First-principles data

Q: What does r2SCAN meta-GGA give for Ta2NbPN2 (Pm)?
A: The DOS near EF (about ±0.2 eV) is 0.217 states/eV per atom.